formula & system & theory & remark & H − H(separated reactants) at 298 K [kJ/mol] \\
\hline
reactant complex of the gas-phase protolysis Pt(CH3O)(CH3)2Cp + CH3OH → Pt(CH3O)2(CH3)Cp + CH4 & spin singlet & r²SCAN-D4//ωB97X-D3(BJ) & not checked against measurements & -43.7 \\
encounter complex of IrCl3 and SiF2 preceding the gas-phase insertion that yields Ir(SiClF2)Cl2 & total spin 1 & PW6B95-D3(BJ)//ωB97X-D3(BJ) & not checked against measurements; strong spin-orbit coupling is left out & -183.7 \\
reactant complex of the gas-phase ligand exchange Ru(Me-amd)2(CO)2 + AlCl3 → Ru(Me-amd)Cl(CO)2 + Al(Me-amd)Cl2 & singlet; Me-amd: N,N'-dimethylacetamidinate & r²SCAN-D4//ωB97X-D3(BJ) & not checked against measurements & -164.1 \\
reactant-side complex (gas-phase protolysis, AlCl3 + PH3 → Al(PH2)Cl2 + HCl) & spin singlet & PBE0-D3(BJ)//ωB97X-D3(BJ) & not checked against measurements & -86.0 \\
reactant-side complex (gas-phase protolysis, MoO(OH)2Cl2 + H2O → MoO(OH)3Cl + HCl) & spin singlet & PBE0-D3(BJ)//ωB97X-D3(BJ) & not checked against measurements & -37.8 \\
an intermediate of the gas-phase ligand exchange MoHCl3 + AlH3 → MoH2Cl2 + AlH2Cl & triplet, with both the old and the new bonds & PBE0-D3(BJ)//ωB97X-D3(BJ) & not checked against measurements & -122.0 \\
pre-reaction complex of the gas-phase addition WOF4 + HCOOH → W(HCOO)(OH)F4 & spin singlet & r²SCAN-D4//ωB97X-D3(BJ) & not checked against measurements & -58.7 \\
initial complex formed between RuCl2(CO)2 and N2H4 in the gas phase before the oxidative-addition step that yields Ru(NH2)2Cl2(CO)2 & spin singlet & ωB97M-V//ωB97X-D3(BJ) & not checked against measurements & -172.3 \\
the product complex of the gas-phase ligand exchange YCp3 + AlCl3 → YCp2Cl + AlCpCl2 & singlet & r²SCAN-D4//ωB97X-D3(BJ) & not checked against measurements & -135.0 \\
an intermediate of the gas-phase ligand exchange Cu(hfac)(vtms) + BH3 → CuH(vtms) + BH2OC(CF3)(CHC(CF3)(O)) & singlet, with both the old and the new bonds; hfac: hexafluoroacetylacetonate, vtms: vinyltrimethylsilane, SiC5H12 & r²SCAN-D4//ωB97X-D3(BJ) & not checked against measurements & -85.2 \\
encounter complex of AlH(CH3)2 and SiHCl preceding the gas-phase insertion that yields Al(SiH2Cl)(CH3)2 & spin singlet & ωB97M-V//ωB97X-D3(BJ) & not checked against measurements & -103.9 \\
the reactant complex of the gas-phase protolysis Ni(NH2)Cl + NH3 → Ni(NH2)2 + HCl & triplet & r²SCAN-D4//ωB97X-D3(BJ) & not checked against measurements & -106.5 \\
the reactant complex of the gas-phase protolysis GaF3 + H2O2 → Ga(OOH)F2 + HF & singlet & PW6B95-D3(BJ)//ωB97X-D3(BJ) & not checked against measurements & -95.9 \\
product complex of the gas-phase protolysis Sc(Me-amd)Cp2 + HCl → Sc(Me-amd)CpCl + CpH & singlet; Me-amd: N,N'-dimethylacetamidinate & ωB97M-V//ωB97X-D3(BJ) & not checked against measurements & -58.1 \\
product-side complex of the gas-phase protolysis Nb(N(CH3)2)5 + H2O2 = Nb(N(CH3)2)4(OOH) + HN(CH3)2 & spin singlet & PW6B95-D3(BJ)//ωB97X-D3(BJ) & not checked against measurements & -117.7 \\
reactant complex of the gas-phase abstraction MoHCp(CO)3 + Cl → MoCp(CO)3 + HCl & total electron spin 1/2 & ωB97M-V//ωB97X-D3(BJ) & not checked against measurements & -104.3 \\
reactant complex of the gas-phase protolysis Ir(EtCp)(CO)2 + HCOOH → Ir(HCOO)(CO)2 + EtCpH & singlet; EtCpH: 1-ethylcyclopentadiene & PW6B95-D3(BJ)//ωB97X-D3(BJ) & not checked against measurements & -33.6 \\
the product complex of the gas-phase protolysis WOF3I + HI → WOF2I2 + HF & singlet & r²SCAN-D4//ωB97X-D3(BJ) & not checked against measurements & 0.2 \\
the reactant complex of the gas-phase protolysis CuI + H2O2 → Cu(OOH) + HI & singlet & PW6B95-D3(BJ)//ωB97X-D3(BJ) & not checked against measurements & -78.9 \\
the product complex of the gas-phase protolysis Mo((CH3)3CN)2(N(CH3)2)2 + H2O2 → Mo((CH3)3CN)2(N(CH3)2)(OOH) + HN(CH3)2 & singlet & PW6B95-D3(BJ)//ωB97X-D3(BJ) & not checked against measurements & -87.4 \\
reactant-side complex (gas-phase protolysis, Nb(CH3)3Cl2 + CH3OH → Nb(CH3O)(CH3)2Cl2 + CH4) & spin singlet & ωB97M-V//ωB97X-D3(BJ) & not checked against measurements & -29.1 \\
product complex (PC) for the ligand exchange Hf(CH3O)4(g) + AlCl3(g) → Hf(CH3O)3Cl(g) + Al(CH3O)Cl2(g) & spin singlet & r²SCAN-D4//ωB97X-D3(BJ) & not checked against measurements & -254.3 \\
reactant complex of the gas-phase oxidative addition Rh(C2H4)Cp + PH3 → RhH(C2H4)(PH2)Cp & spin singlet & ωB97M-V//ωB97X-D3(BJ) & not checked against measurements & -158.3 \\
product complex of the gas-phase ligand exchange SiH3N(CH3)2 + Ga(CH3)3 → SiH2(CH3)(N(CH3)2) + GaH(CH3)2 & spin singlet & r²SCAN-D4//ωB97X-D3(BJ) & not checked against measurements & -96.2 \\